DFT results

AlGa2P3 (Cmc21, no. 36), (100) facet, 11.6 Å thick film by PBE -> mean nearest-neighbour distance 2.352 angstrom, separation of the film's two opposite outermost atomic planes 10.04 angstrom, shortest nearest-neighbor distance 2.315 angstrom
ZrTi2N2O (I4mm, no. 107), (110) facet, 4.4 Å thick film by PBEsol -> mean nearest-neighbour distance 2.097 angstrom, separation of the film's two opposite outermost atomic planes 2.412 angstrom, shortest nearest-neighbor distance 2.028 angstrom
Ru2Cu3Al5 (C2/m, no. 12), (100) facet, 6.1 Å thick film by PBEsol -> mean nearest-neighbour distance 2.459 angstrom, separation of the film's two opposite outermost atomic planes 4.921 angstrom, shortest nearest-neighbor distance 2.352 angstrom
rutile GeO2, (001) facet, 7.3 Å thick film by PBE -> mean nearest-neighbour distance 1.851 angstrom, separation of the film's two opposite outermost atomic planes 6.176 angstrom
ordered LiTa0.5Nb0.5O3 (R-3, no. 148), (11-20) facet, 5.2 Å thick film by PBEsol -> mean nearest-neighbour distance 1.868 angstrom, separation of the film's two opposite outermost atomic planes 5.504 angstrom, shortest nearest-neighbor distance 1.778 angstrom
low quartz (SiO2), (0001) facet, 9.1 Å thick film by r2SCAN -> mean nearest-neighbour distance 1.584 angstrom, separation of the film's two opposite outermost atomic planes 8.215 angstrom, shortest nearest-neighbor distance 1.513 angstrom
ordered PbS0.5Se0.5 (P4/nmm, no. 129), (100) facet, 4.3 Å thick film by r2SCAN -> mean nearest-neighbour distance 2.772 angstrom, separation of the film's two opposite outermost atomic planes 2.192 angstrom, shortest nearest-neighbor distance 2.724 angstrom
orthorhombic GeS (Pnma, no. 62), nanosheet, 1 ML by rev-vdW-DF2 -> mean nearest-neighbour distance 2.413 angstrom, thickness excluding van der Waals radii 2.587 angstrom, cell length a 3.632 angstrom
TaP (I41md, no. 109), (110) facet, 7.0 Å thick film by PBEsol -> mean nearest-neighbour distance 2.443 angstrom, separation of the film's two opposite outermost atomic planes 6.124 angstrom, shortest nearest-neighbor distance 2.362 angstrom
WPtNi (Imm2, no. 44), (100) facet, 4.1 Å thick film by PBEsol -> mean nearest-neighbour distance 2.487 angstrom, separation of the film's two opposite outermost atomic planes 2.727 angstrom, shortest nearest-neighbor distance 2.308 angstrom
SnGe3O4, sheet by PBEsol -> mean nearest-neighbour distance 1.959 angstrom, thickness excluding van der Waals radii 2.474 angstrom, cell length a 6.052 angstrom, b 8.826 angstrom, average nearest-neighbor distance around Sn (CN = 3) 2.129 angstrom, average nearest-neighbor distance around Ge (CN = 3) 1.947 angstrom
AuGa2, (111) slab, ~7 Å thick, outermost Ga replaced by In by PBE -> mean nearest-neighbour distance 2.719 angstrom, thickness excluding van der Waals radii 6.059 angstrom, nearest-neighbor distance between a substituted site and the rest of the film 2.834 angstrom
Zr2SiGe (Pmn21), (100) surface, 5.7 Å film by PBEsol -> mean nearest-neighbour distance 2.579 angstrom, separation of the film's two opposite outermost atomic planes 4.081 angstrom, shortest nearest-neighbor distance 2.465 angstrom
Li2SnN2 (P-3m1, no. 164), (11-20) facet, 8.1 Å thick film by PBEsol -> mean nearest-neighbour distance 2.058 angstrom, separation of the film's two opposite outermost atomic planes 6.888 angstrom, shortest nearest-neighbor distance 1.982 angstrom
Th2S3-type Ti2O3, (100) facet, 3.9 Å thick film by PBE -> mean nearest-neighbour distance 1.955 angstrom, separation of the film's two opposite outermost atomic planes 3.809 angstrom, shortest nearest-neighbor distance 1.858 angstrom
rutile MoO2 (P42/mnm, no. 136), (001) facet, 4.7 Å thick film by PBEsol -> mean nearest-neighbour distance 1.867 angstrom, separation of the film's two opposite outermost atomic planes 2.761 angstrom, shortest nearest-neighbor distance 1.847 angstrom
InSb, (100) slab, ~12 Å thick, outermost Sb replaced by As by PBEsol -> mean nearest-neighbour distance 2.890 angstrom, thickness excluding van der Waals radii 8.243 angstrom, nearest-neighbor distance between a substituted site and the rest of the film 2.831 angstrom
Ga3P2As (Imm2, no. 44), (010) facet, 5.9 Å thick film by PBE -> mean nearest-neighbour distance 2.388 angstrom, separation of the film's two opposite outermost atomic planes 4.361 angstrom, shortest nearest-neighbor distance 2.356 angstrom
AgCuI2 (P3m1, no. 156), (11-20) facet, 6.5 Å thick film by PBEsol -> mean nearest-neighbour distance 2.582 angstrom, separation of the film's two opposite outermost atomic planes 4.869 angstrom, shortest nearest-neighbor distance 2.522 angstrom
Li2AgPb, (110) slab, ~9 Å thick, outermost Pb replaced by Sb by PBEsol -> mean nearest-neighbour distance 2.737 angstrom, thickness excluding van der Waals radii 7.130 angstrom, nearest-neighbor distance between a substituted site and the rest of the film 2.745 angstrom
PdCoO2 delafossite, (11-20) facet, 4.3 Å thick film by PBE -> mean nearest-neighbour distance 1.882 angstrom, separation of the film's two opposite outermost atomic planes 2.804 angstrom, shortest nearest-neighbor distance 1.833 angstrom
rock-salt NbC, (110) facet, 7.9 Å thick film by PBEsol -> mean nearest-neighbour distance 2.142 angstrom, separation of the film's two opposite outermost atomic planes 6.290 angstrom, shortest nearest-neighbor distance 2.075 angstrom
Rb2S3 (Cmc21), (100) surface, 3.7 Å film by PBEsol -> mean nearest-neighbour distance 2.489 angstrom, separation of the film's two opposite outermost atomic planes 3.341 angstrom, shortest nearest-neighbor distance 2.071 angstrom
In2AlP2Sb (P-3m1, no. 164), (11-20) facet, 5.7 Å thick film by r2SCAN -> mean nearest-neighbour distance 2.604 angstrom, separation of the film's two opposite outermost atomic planes 4.250 angstrom, shortest nearest-neighbor distance 2.413 angstrom
W2GeSi3 (Amm2), (010) surface, 4.6 Å film by PBEsol -> mean nearest-neighbour distance 2.549 angstrom, separation of the film's two opposite outermost atomic planes 3.062 angstrom, shortest nearest-neighbor distance 2.521 angstrom
ScN, (001) slab, ~11 Å thick, outermost Sc replaced by Ti by PBEsol -> mean nearest-neighbour distance 2.084 angstrom, thickness excluding van der Waals radii 8.726 angstrom, nearest-neighbor distance between a substituted site and the rest of the film 1.925 angstrom
NiGe (Pmmn, no. 59), (010) facet, 10.1 Å thick film by PBE -> mean nearest-neighbour distance 2.382 angstrom, separation of the film's two opposite outermost atomic planes 8.390 angstrom, shortest nearest-neighbor distance 2.345 angstrom
C54 TiSi2 (Fddd), (001) surface, 8.6 Å film by PBE -> mean nearest-neighbour distance 2.513 angstrom, separation of the film's two opposite outermost atomic planes 6.442 angstrom, shortest nearest-neighbor distance 2.484 angstrom
HfTaNbC3 (Imm2, no. 44), (010) facet, 9.0 Å thick film by r2SCAN -> mean nearest-neighbour distance 2.168 angstrom, separation of the film's two opposite outermost atomic planes 6.825 angstrom, shortest nearest-neighbor distance 2.056 angstrom
B33 ZrNi, (110) facet, 9.4 Å thick film by PBE -> mean nearest-neighbour distance 2.593 angstrom, separation of the film's two opposite outermost atomic planes 8.112 angstrom, shortest nearest-neighbor distance 2.546 angstrom
Mo, (111) facet, 4.6 Å thick film by PBE -> mean nearest-neighbour distance 2.470 angstrom, separation of the film's two opposite outermost atomic planes 3.123 angstrom, shortest nearest-neighbor distance 2.408 angstrom
W2MoSi6 (C2/m), (100) surface, 11.7 Å film by r2SCAN -> mean nearest-neighbour distance 2.543 angstrom, separation of the film's two opposite outermost atomic planes 10.21 angstrom, shortest nearest-neighbor distance 2.496 angstrom